DFT (r2SCAN) run on Ti (P63/mmc), Rh migration by the vacancy mechanism, on Ti's site, paired with a vacancy of Ti finished: local magnetic moment on Rh in the most stable configuration = 0.02 μB, relaxation volume Ω_rel of the lowest-energy state = -11.9 Å^3, shortest Rh–Ti interatomic distance in the most stable configuration = 2.62 Å
DFT (r2SCAN) run on NTi2 (P42/mnm), Rh atom occupying a N lattice site finished: Rh magnetic moment = 0 μB, trace of the relaxation volume tensor = 19.5 Å^3, closest Rh-Ti contact = 2.24 Å